r²SCAN gives an In atom (neighbours O at 2.13, 2.17, 2.17, 2.21 and 2.35 Å; nearest metal Zn at 3.06 Å; 2.86 Å from the defect) at interstitial H (charge +1; as a hydroxyl; nearest metals In at 2.6 Å, In at 2.6 Å, In at 2.7 Å, Ga at 2.8 Å and Ga at 2.8 Å) in amorphous InGaZnO4 of low density (5.53 g/cm³) (remark: such values missed their lab check, which had only other elements; a learned potential made the glass; includes a lasting rearrangement of the glass) a quadrupole coupling C_Q of ¹¹⁵In of 274 MHz and a field-gradient asymmetry η of 0.49. GGA-PBEsol gives the P21/c phase of ZrO2 (in-plane cell vectors of the polar phase's (001) plane scaled by +3% biaxial strain, own orientation of lowest energy) (remark: not checked against measurements) a mean static permittivity (at fixed strain) of 20.9, a static permittivity normal to the film (at fixed strain, with its long axis in the film's plane and its twofold axis in the film's plane) of 23.2, a mean optical permittivity of 5.29, a lowest principal static permittivity (at fixed strain) of 17.7, a middle principal static permittivity (at fixed strain) of 21.8 and a highest principal static permittivity (at fixed strain) of 23.3. scalar-relativistic LDA gives an isolated neutral H–In atom pair (lowest-energy state found, with respect to the isolated atoms) (remark: not checked against measurements) an interaction energy (1.2 Å apart) of 1.264 eV, an interaction energy (1.3 Å apart) of -0.475 eV and an interaction energy (1.4 Å apart) of -1.601 eV. HSE06-D3(BJ)//r2SCAN+rVV10 predicts that the reaction OH* + BuSH → SBu* + H2O (BuSH = butanethiol) on Cu2O(100) with 5.6 bridging OH per nm² (a model of copper's native oxide) (1.43 nm² cell) (remark: not checked against measurements) has a reaction energy (from the separated reactants to the separated products) of -1.45 eV.